First-principles data

PBEsol run on ZnMgGe₂O₆ (space group R3), neutral Ge-site vacancy (site 1 of 2), 40-atom supercell finished: net μ_spin per cell = 4.001 μ_B, maximum spin magnetic moment on a single atom = 0.442 μ_B
r2SCAN run on HfSiC₂ (space group R3m), Y-for-Hf substitution, biaxially strained by +2.25% in the ordered crystal's own (0001) plane, 1 out of 7 (remark: doubtful) finished: net μ_spin per cell = 0.999 μ_B
r2SCAN run on stishovite (silica), N-for-O substitution, with 25% nitrogen finished: net μ_spin per cell = 1 μ_B, maximum spin magnetic moment on a single atom = 0.612 μ_B
LDA run on TiO₂ (titanium dioxide) (space group P3₁21), P-for-O substitution, 1 of 18 replaced finished: net μ_spin per cell = 1 μ_B, maximum spin magnetic moment on a single atom = 0.717 μ_B
r2SCAN run on AcCl3 (space group P63/m), Sr substituting for Ac, 25% Sr finished: net μ_spin per cell = 0.984 μ_B, maximum spin magnetic moment on a single atom = 0.109 μ_B
PBE run on CrGaO3 (space group R32), neutral F interstitial, 40-atom cell finished: net μ_spin per cell = 1 μ_B, maximum spin magnetic moment on a single atom = 2.581 μ_B
PBE run on Te2GeO6 (space group P21/c), F substituting for O (site 1 of 3), 8.33% F finished: net μ_spin per cell = 1 μ_B, maximum spin magnetic moment on a single atom = 0.114 μ_B
PBE run on ordered CdSe₀.₈Te₀.₂ (space group I4̄m2), Bi-for-Se substitution (site 2 of 2), with 25% bismuth (remark: doubtful) finished: net μ_spin per cell = 0.339 μ_B, maximum spin magnetic moment on a single atom = 0.137 μ_B
PBEsol+U run on TiLa₂PbO₆ (space group R3̄), Bi-for-Ti substitution, 1 of 4 replaced (remark: doubtful) finished: net μ_spin per cell = 0.328 μ_B, maximum spin magnetic moment on a single atom = 0.047 μ_B
PBEsol run on Zn₆CdMgO₈ (space group Cm), P-for-O substitution (site 2 of 6), 1 of 16 replaced (remark: doubtful) finished: net μ_spin per cell = 0.333 μ_B, maximum spin magnetic moment on a single atom = 0.084 μ_B
rSCAN run on TaK₂SbO₆ (space group P4/mmm), N-for-O substitution (next to 2 Ta), with 16.7% nitrogen finished: net μ_spin per cell = 1 μ_B, maximum spin magnetic moment on a single atom = 0.599 μ_B
r2SCAN run on anhydrite (calcium sulfate) (space group Cmcm), neutral Ca-site vacancy, 48-atom supercell finished: net μ_spin per cell = 2 μ_B, maximum spin magnetic moment on a single atom = 0.130 μ_B
rSCAN run on C15 Co₂Ta, Zr-for-Ta substitution, 1 of 8 replaced (remark: doubtful) finished: net μ_spin per cell = 23.21 μ_B
revPBE+D3(BJ) run on AlInCu₂O₄ (space group P3̄m1), neutral Cu-on-In antisite, 32-atom supercell (remark: doubtful: the moment doesn't fit the electron count, so bands are partly filled on this k-mesh) finished: net μ_spin per cell = 1.799 μ_B, maximum spin magnetic moment on a single atom = 0.710 μ_B
PBE+D3(BJ) run on ordered In₀.₅Ga₀.₅S (space group P6̄m2), Br-for-S substitution (next to 3 In), with 6.25% bromine (remark: doubtful: the moment doesn't fit the electron count, so bands are partly filled on this k-mesh) finished: net μ_spin per cell = 0.556 μ_B, maximum spin magnetic moment on a single atom = 0.083 μ_B
PBEsol run on Cd₃S₂Se (space group P3m1), As-for-S substitution (site 2 of 2), 1 of 8 replaced (remark: doubtful: the moment doesn't fit the electron count, so bands are partly filled on this k-mesh) finished: net μ_spin per cell = 0.553 μ_B, maximum spin magnetic moment on a single atom = 0.126 μ_B
HSE06 run on 2H-SiC (space group P63mc), N substituting for C, 1 in 24 (remark: doubtful) finished: net μ_spin per cell = 0.297 μ_B, maximum spin magnetic moment on a single atom = 0.005 μ_B
r2SCAN run on ordered CdS₀.₇₅Se₀.₂₅ (space group Pmm2), neutral Cd-site vacancy (next to 4 S), 32-atom supercell (remark: doubtful: the moment doesn't fit the electron count, so bands are partly filled on this k-mesh) finished: net μ_spin per cell = 0.889 μ_B, maximum spin magnetic moment on a single atom = 0.144 μ_B
WC run on α2-GaTi₃, neutral Ga-site vacancy, 24-atom supercell (remark: doubtful) finished: net μ_spin per cell = 0.016 μ_B, maximum spin magnetic moment on a single atom = 0.001 μ_B
PBEsol run on WZ aluminum arsenide, Sn-for-Al substitution, 1 of 24 replaced (remark: doubtful) finished: net μ_spin per cell = 0.214 μ_B, maximum spin magnetic moment on a single atom = 0.023 μ_B
PBEsol run on ordered Ge₀.₅Si₂.₅N₄ (space group Pm), Al-for-Si substitution (site 1 of 5), with 10% aluminum (remark: doubtful: the moment doesn't fit the electron count, so bands are partly filled on this k-mesh) finished: net μ_spin per cell = 0.671 μ_B, maximum spin magnetic moment on a single atom = 0.118 μ_B
PBE run on CdHgTe2 (space group R3m), Sb substituting for Te (next to 3 Cd and 1 Hg), 1 in 14 (remark: doubtful) finished: net μ_spin per cell = 0.186 μ_B, maximum spin magnetic moment on a single atom = 0.021 μ_B
PBEsol run on ordered Ge₀.₅Si₀.₅O₂ (space group Pmmm), neutral Si-site vacancy (site 1 of 2), 36-atom supercell (remark: doubtful: the moment doesn't fit the electron count, so bands are partly filled on this k-mesh) finished: net μ_spin per cell = 3.82 μ_B, maximum spin magnetic moment on a single atom = 0.415 μ_B
PBE run on ordered In₀.₅Al₁.₅O₃ (space group R3), Hg-for-Al substitution (site 2 of 3), 1 of 12 replaced finished: net μ_spin per cell = 1 μ_B, maximum spin magnetic moment on a single atom = 0.153 μ_B